| Crystal | Method | Result |
|---|---|---|
| TaI$_{5}$ + CH$_{3}$CH$_{2}$OH → Ta(CH$_{3}$CH$_{2}$O)I$_{4}$ + HI (gas-phase protonolysis) | ωB97X-D3(BJ) | r(Ta–I) of the reacting bond in the first reactant 2.61 Å; Mayer bond order of the reacting Ta-I bond in the first reactant 1.26; Hirshfeld partial charge on the Ta atom of the first reactant 0.34 e; bond distance d(H–O) (reactant 2, reacting bond) 0.96 Å; H-O Mayer BO (reacting bond, reactant 2) 0.98 |
| the gas-phase protolysis TaI5 + HN(CH3)2 → Ta(N(CH3)2)I4 + HI | ωB97X-D3(BJ) | r(Ta–I) of the reacting bond in the first reactant 2.61 Å; Mayer bond order of the reacting Ta-I bond in the first reactant 1.26; Hirshfeld partial charge on the Ta atom of the first reactant 0.34 e; bond distance d(H–N) (reactant 2, reacting bond) 1.01 Å; H-N Mayer BO (reacting bond, reactant 2) 0.98 |